Computed values

We ran r2SCAN+rVV10 on the etch step (*N)2(*NH)Si(NH2) + HCl(g) → (*N)2SiCl(NH2)···*NH2 (HCl adding across the Si-N back bond (to *NH)) on non-crystalline Si$_{3}$N$_{4}$ with surface concentrations [NH$_{2}$] = 4.3 nm⁻² and [NH] = 4.3 nm⁻² (at the Si that starts bonded to N at 1.71, N at 1.71, N at 1.81 and N at 1.85 Å, 1.16 nm² cell) (remark: its edge-sharing tetrahedra may be unusually reactive; one patch of a glass that a learned potential made; one site of one small amorphous model; other bonds change too; the surface is metastable, as it has a lower form) and found that its zero-point correction to the reaction energy (from the separated reactants to the product) is 0.17 eV. When the reaction I* + H* → HI(g) (recombinative desorption) at neighbouring atoms of two dimers in one row (Si-I and Ge-H) on otherwise clean Si(001)-(2×1) (2.36 nm² cell) is calculated with r2SCAN+rVV10 (remark: a state with two lone dangling bonds may have a lower, spin-polarized form), the zero-point correction to the reaction energy (to the separated products) is -0.10 eV. We ran r2SCAN+rVV10 on the etch step (*Si)2(*SiH)SiBr + Br2(g) → (*Si)2SiBr2 + *SiHBr (Br2 breaking the Si-Si dimer bond) on Si(100)-2×1 with the dangling bond of every dimer atom saturated by one H (1.18 nm² cell) (remark: the molecule's second half may instead land elsewhere or escape) and found that its zero-point correction to the reaction energy (from the separated reactants to the product) is 0.04 eV.